Simulation summary

Formula, Case, Theory, Remark, Result
6-cation-layer rutile (P42/mnm) TiO2(110) slab in vacuum, "2×1 surface cell, unpassivated surfaces, 1 Al_Ti and 1 F_O co-doping per 38 Å² supercell, dopants in the central layers of the slab", r²SCAN on r²SCAN+rVV10 geometries, not checked against measurements, solution energy (taking up corundum and HF and giving off rutile TiO2 and H2O) -0.437 eV per Al; vacuum-level step change abs(ΔE_vac(doped) − ΔE_vac(undoped)) 0.20 eV
"slab model of the monoclinic HfO2 (111) surface (P21/c, free-standing, 6 cation layers)", "2 Hf of the outermost cation layer replaced by Al, with 1 O vacancy, per 49 Å² cell, no adsorbates", LDA on r²SCAN+rVV10 geometries, not checked against measurements, solution energy E_sol with respect to α-alumina and monoclinic HfO2 0.721 eV per Al; ΔE_vac(doped) − ΔE_vac(undoped) with ΔE_vac taken as dopant-side face minus far face 0.21 eV
unsupported (100) nanosheet comprising 6 cationic layers of orthorhombic Pca21-ZrO2, "polar axis c, 1×2 cell, bare, 1 Al for Zr and 1 F for O per 51 Å² cell, dopants in the outermost cation layer", LDA on r²SCAN+rVV10 geometries, not checked against measurements; the doped film is only metastable, "incorporation energy per incorporated Al, from α-Al2O3 plus HF, with m-ZrO2 and H2O as by-products -1.481 eV per Al; ΔE_vac(doped) − ΔE_vac(undoped) with ΔE_vac taken as dopant-side face minus far face 0.72 eV"